Computed values

[RPBE on rescaled rev-vdW-DF2 geometries] N_Rh in Rh(111) (site depth 4.3 Å), optimized geometry has N off its nominal site (remark: the same calculation in rev-vdW-DF2 missed its lab check on pure metals): formation energy of substitutional N at the Rh site relative to NH₃(g) − 3/2 H₂(g) and Rh(s) = 3.88 eV
[rev-vdW-DF2] N in place of one Al atom in the top plane of the Al/Ni-terminated NiAl(110) surface, N relaxes off the site (remark: this method missed its lab check on pure metals): formation energy of substitutional N at the Al site relative to NH₃(g) − 3/2 H₂(g) and Al(s) = 2.77 eV, ΔE_seg (this site minus the equivalent site at 4.2 Å depth) = -1.41 eV
[rev-vdW-DF2] As in place of one Ir atom 0.7 Å below the stepped Ir(211) surface, As relaxes off the site (remark: this method missed its lab check on pure metals; metastable, as the impurity lies lower away from the site): formation energy of substitutional As at the Ir site relative to AsH₃(g) − 3/2 H₂(g) and Ir(s) = -1.20 eV, ΔE_seg (this site minus the equivalent site at 4.6 Å depth) = -1.96 eV
[BEEF-vdW on rescaled rev-vdW-DF2 geometries] Ru-doped stepped Mo(321) (one dopant atom on the Mo site 0.7 Å below the surface) (remark: the same calculation in rev-vdW-DF2 missed its lab check on pure metals): Ru-for-Mo substitution energy vs. solid ruthenium and molybdenum = -0.02 eV, ΔE_seg (this site minus the equivalent site at 4.0 Å depth) = -0.52 eV
[r2SCAN+rVV10 on rescaled rev-vdW-DF2 geometries] Sc in place of one Mo atom 3.1 Å below the Si-terminated tetragonal MoSi2(112) surface (remark: the same calculation in rev-vdW-DF2 missed its lab check on pure metals): Sc-for-Mo substitution energy vs. solid scandium and molybdenum = 0.85 eV, ΔE_seg (this site minus the equivalent site at 5.0 Å depth) = -0.87 eV
[BEEF-vdW on rescaled rev-vdW-DF2 geometries] H_Si in the surface plane of C54-TiSi₂(111) (Si termination), axes a < b < c, H sits at the side of the vacancy, whose formation is included (remark: the same calculation in rev-vdW-DF2 missed its lab check on pure metals; the clean surface is partly reconstructed): substitution energy (H taken from gaseous ½ H2, Si returned to solid Si) = 0.19 eV, ΔE_seg (this site minus the equivalent site at 4.4 Å depth) = -1.91 eV
[BEEF-vdW on rescaled rev-vdW-DF2 geometries] Mo in place of one Al atom 4.1 Å below the Al/Co-terminated CoAl(110) surface (remark: the same calculation in rev-vdW-DF2 missed its lab check on pure metals): Mo-for-Al substitution energy vs. solid molybdenum and aluminum = 1.79 eV
[BEEF-vdW on rescaled rev-vdW-DF2 geometries] (0001) face of ruthenium with one zirconium atom incorporated substitutionally in its first atomic layer (remark: the same calculation in rev-vdW-DF2 missed its lab check on pure metals): Zr-for-Ru substitution energy vs. solid zirconium and ruthenium = -1.48 eV, ΔE_seg (this site minus the equivalent site at 4.2 Å depth) = -1.15 eV
[BEEF-vdW on rescaled rev-vdW-DF2 geometries] Sc substituting for one Si atom at a depth of 6.1 Å in Si-terminated CoSi₂(111) (remark: the same calculation in rev-vdW-DF2 missed its lab check on pure metals; the thin clean slab is slightly more stable with its upper planes slid): Sc-for-Si substitution energy vs. solid scandium and silicon = 0.35 eV
[rev-vdW-DF2] Pt_Co defect 4.3 Å beneath the Co/Si-terminated (100) surface of CoSi (remark: this method missed its lab check on pure metals; the clean slab may be magnetic): E_f(Pt_Co) vs. solid Pt and FM bulk Co = 0.62 eV
[r2SCAN+rVV10 on rescaled rev-vdW-DF2 geometries] Cu in place of one Si atom 3.3 Å below the Ni/Si-terminated NiSi(010) surface, axes b < a < c (remark: the same calculation in rev-vdW-DF2 missed its lab check on pure metals): Cu-for-Si substitution energy vs. solid copper and silicon = 1.21 eV, ΔE_seg (this site minus the equivalent site at 5.0 Å depth) = -0.10 eV
[BEEF-vdW on rescaled rev-vdW-DF2 geometries] (111) face of copper with one nickel atom incorporated substitutionally in its first atomic layer (remark: the same calculation in rev-vdW-DF2 missed its lab check on pure metals): E_sub (Ni replacing Cu, vs. solid Cu and FM solid Ni) = 0.19 eV, ΔE_seg (this site minus the equivalent site at 4.1 Å depth) = 0.25 eV